LaSbO4(100) in P2_1/c, top layer O, then La by r²SCAN → surface formation energy 1.05 J/m2
Ca4PdN2 in Cmcm, O on N's site, in the growth that favours it most by r2SCAN with HSE06 band edges (remark: further charges may be stable) → defect formation enthalpy with the Fermi energy at midgap 0.06 eV
SnAgMg2(001) in P4/mmm, top layer Mg, then Ag by r²SCAN → work function 3.19 eV
MnAsS4(100) in C2/m, top layer 2 S, then MnAs by r2SCAN+rVV10 → local moment on the manganese atoms nearest the surface 2.69 Bohr magnetons
Ge2S3 in Pnma, Cl on S's site, site 4c at 0.18 0.25 -0.0, in the growth that favours it most by r2SCAN+rVV10 with HSE06 band edges (remark: further charges may be stable) → defect formation enthalpy with the Fermi energy at midgap 0.16 eV
Dy2O3 in Ia-3, substitutional boron on the oxygen site by DD-RSH-CAM (remark: further charges may be stable; 4f levels left out) → charge-state transition level (2+/3+) referenced to the VBM 4.67 eV, charge-state transition level (2+/3+) under the CBM 2.24 eV, charge-state transition level (0/2+) referenced to the VBM 5.37 eV, charge-state transition level (0/2+) under the CBM 1.54 eV, charge-state transition level (1−/0) referenced to the VBM 5.42 eV, charge-state transition level (1−/0) under the CBM 1.49 eV
Mn2Fe21B6 in Fm-3m, (111) surface, ending in 3 Fe over 3 Fe and 3 B by r²SCAN → local moment on the iron atoms nearest the surface 2.66 Bohr magnetons, local moment on the manganese atoms nearest the surface 3.74 Bohr magnetons
CuAu-ordered In0.5Ga0.5P in P-4m2, phosphorus-on-indium antisite by r2SCAN with HSE06 band edges → unpaired-spin count for q = +2 0.00, unpaired-spin count for q = +1 1, unpaired-spin count for q = 0 0.00, unpaired-spin count for q = -1 1
GaSc3Te6 in Cmc2_1, gallium-on-tellurium antisite, at (0, 0.46, 0.8) on Wyckoff site 4a, growth optimized to form this defect by r2SCAN+rVV10 with HSE06 band edges (remark: further charges may be stable) → defect formation enthalpy with the Fermi energy at midgap 2.18 eV
Hf3SiO8 in I-42m, native oxygen interstitial, optimal growth conditions for forming the defect by r2SCAN with HSE06 band edges → formation energy in the +3 charge state with the Fermi level at the valence band maximum 2.38 eV, formation energy in the +2 charge state with the Fermi level at the valence band maximum 2.05 eV, formation energy in the +1 charge state with the Fermi level at the valence band maximum 2.26 eV, formation energy in the 0 charge state with the Fermi level at the valence band maximum 3.36 eV, formation energy in the -1 charge state with the Fermi level at the valence band maximum 6.65 eV, formation energy in the -2 charge state with the Fermi level at the valence band maximum 8.31 eV
MnCN2(11-20) in R-3m, top layer MnCN2, then MnCN2, from the bulk band edges by HSE06 → conduction band minimum below the vacuum level 1.81 eV
ordered In0.5Al0.5As in R3m, aluminum-on-indium antisite, optimal growth conditions for forming the defect by r2SCAN+rVV10 with HSE06 band edges → formation energy in the 0 charge state with the Fermi level at the valence band maximum -0.10 eV
dolomite CaMgC2O6 in R-3, hydrogen interstitial by r2SCAN with HSE06 band edges (remark: further charges may be stable) → charge-state transition level (1−/1+) referenced to the VBM 3.57 eV, charge-state transition level (1−/1+) under the CBM 3.64 eV
Nd2Te3 in Pnma, (101) surface, ending in Te over Te and NdTe, from the bulk band edges by r2SCAN+rVV10 (remark: 4f levels left out) → conduction band minimum below the vacuum level 5.18 eV
BaMg6Ag4 in P-6m2, (10-10) surface, ending in half a plane of Ba over 2 Mg by r²SCAN → work function 2.61 eV
FeSiO3(110) in C2/c, top layer O, then Fe, from the bulk band edges by r2SCAN+U → conduction band minimum below the vacuum level 3.15 eV
WMgPb2O6(210) in Fm-3m, top layer a half layer of Pb2O2, then MgWO4, from the bulk band edges by r²SCAN → E_vac − E_VBM 6.12 eV
Rh3Nb(110) in Pm-3m, top layer a half layer of Rh, then NbRh by r²SCAN → work function 4.25 eV
RhY2Si3(10-11) in P6_3/mmc, top layer Rh, then 3 Si and 4 Y by r²SCAN → surface formation energy 1.36 J/m2
ScOCl in Pmmn, (001) surface, ending in Cl over Sc by r2SCAN+rVV10 → energy per unit area to cleave the crystal 13.4 meV Å⁻², azimuthally averaged tensile surface stress 0.0 N/m
A-La2O3, defect pair of a missing lanthanum atom and substitutional fluorine on the oxygen site by HSE06 (remark: the host may rearrange around F_O–v_La(+1); F_O–v_La can rearrange into a lower defect) → total magnetization for charge state q = +1 1 Bohr magnetons
SrLa2RhO6 in P21/c, (10-1) surface, ending in O over O, O and La by r²SCAN → energy of the lowest unoccupied surface state below the CBM 0.15 eV, azimuthally averaged tensile surface stress 0.8 N/m
Ba3Al(BO3)3 in R-3, Be on B's site by r2SCAN with HSE06 band edges → spectral width of the emission at T = 300 K (e⁻ capture, initial q = 0) 0.77 eV
beta-TaON(100) in P2_1/c, top layer O, then Ta, from the bulk band edges by HSE06 → conduction band minimum below the vacuum level 4.75 eV
alpha-Si3N4, substitutional indium on the silicon site, Wyckoff site 6c, atomic coordinates 0.08, 0.51, 0 by r2SCAN with HSE06 band edges (remark: further charges may be stable) → ZPL energy for electron capture by the 0 charge state 5.13 eV, structural relaxation energy after a defect of charge 0 captures an electron 0.79 eV, avg. phonon energy (e⁻ capture at q = 0) 85 meV, lower limit of the Huang-Rhys parameter for electron capture at q = 0 9.2, classical nonradiative multiphonon (NMP) barrier for electron capture in charge state 0 5.99 eV, luminescence band maximum for radiative capture of an electron by the defect with charge 0 4.34 eV
InKP2O7(110) in P2_1/c, top layer O, then a half layer of K2O2 and K, from the bulk band edges by HSE06 → E_vac − E_VBM 8.05 eV
ordered Sn0.25Ge0.75O2 in Immm, substitutional aluminum on the germanium site, Wyckoff position 4f (0.25, 0.5, 0), growth conditions most favorable for the defect by r2SCAN with HSE06 band edges (remark: further charges may be stable) → formation energy in the +1 charge state with the Fermi level at the valence band maximum 1.89 eV, formation energy in the 0 charge state with the Fermi level at the valence band maximum 1.44 eV, formation energy in the -1 charge state with the Fermi level at the valence band maximum 2.31 eV
ZnxMn1−xV2O4 (x = 0.5) in I4_1/a, chemically disordered alloy by r2SCAN+U → mean absolute spin magnetic moment within Mn atomic spheres 4.02 Bohr magnetons, mean absolute spin magnetic moment within V atomic spheres 1.50 Bohr magnetons
alpha-CaF2, substitutional sulfur on the fluorine site by HSE06 (remark: further charges may be stable) → charge-state transition level (2+/3+) referenced to the VBM 2.36 eV, charge-state transition level (2+/3+) under the CBM 7.09 eV, charge-state transition level (1+/2+) referenced to the VBM 2.63 eV, charge-state transition level (1+/2+) under the CBM 6.82 eV, charge-state transition level (0/1+) referenced to the VBM 3.90 eV, charge-state transition level (0/1+) under the CBM 5.55 eV
Hf3Si2 in P4/mbm, neutral Hf vacancy, site 2a at 0 0 0, Hf-rich by r²SCAN → defect formation energy (no ionic relaxation) 3.68 eV
LaScxRh1−xO3 (x = 0.25) in Pnma, chemically disordered alloy by HSE06 → energy gap E_g from the VBM to the CB valley at k ≈ (0.38, 0, 0.35) 2.49 eV, E_g to the CB edge at the BZ-boundary k-point (0.5, 0, 0.5) 2.55 eV, energy gap E_g from the VBM to the CB valley at k ≈ (0.05, 0.04, 0.25) 2.74 eV
Zr7Cu4S16 in R3m, native copper interstitial by HSE06 → charge-state transition level (0/1+) referenced to the VBM 1.09 eV, charge-state transition level (0/1+) under the CBM 0.00 eV